Calculated properties

SiHCl3(ads) → SiHCl2(ads) + Cl(ads) over Cl-precovered (7.2 per nm²) Ru/Si-terminated RuSi(110) of the CsCl type, slab cell with a surface area of 0.97 nm² by RPBE//rev-vdW-DF2 (remark: the layer rearranges into a higher form than its reference, and a lower one may exist; an adsorbed state may be short-lived; the surface itself rearranges; DFT didn't follow the whole path) -> reverse E_a relative to isolated adsorbed products 1.10 eV
atomic H adsorbed on Al-terminated θ-CuAl2(001) precovered with 19.2 H per nm², slab cell with a surface area of 1.46 nm² by rev-vdW-DF2 -> Bader charge on the adsorbate (net) -0.84 e, change in surface work function after adsorption -0.02 eV, highest harmonic vibrational frequency of the adsorbate 1712 1/cm
amorphous GaZnO_x (Ga/Zn = 2/1), Zn atom (bonded to 4 O; 3.90 Å from the defect) at an O vacancy (charge 0; the missing O was bonded to 2 Ga and 1 Zn; nearest metals Ga at 1.5 Å, Ga at 1.7 Å, Zn at 2.6 Å, Zn at 3.2 Å and Ga at 3.6 Å) by LAK on r²SCAN geometries (remark: such values missed their lab check; a learned potential made the glass) -> ⁶⁷Zn quadrupole coupling constant (C_Q) -13.2 MHz
step Rh(acac)3* → Rh(acac)2* + acac* on the (111) face of rhodium precovered by 0.6 acetylacetonate adsorbates per nm², 1.57 nm² cell, acac: acetylacetonate by rev-vdW-DF2 (remark: an earlier saddle may be higher) -> TS Rh···O distance (bond cleavage) 2.85 angstrom, imaginary frequency of the transition state (magnitude, rigid slab) 97 1/cm, transition-state net Bader charge of the adsorbate -0.95 e, zero-point vibrational energy correction to the forward reaction barrier -0.07 eV